Calculated properties

Mg₄SbAsN (Cmcm)
functional: HSE06
remark: doubtful: it includes the strain energy of another functional's geometry
energy relative to the composition-weighted average of Mg₄Sb₂N and Mg₄As₂N in their I4/mmm forms: 18.39 meV atom⁻¹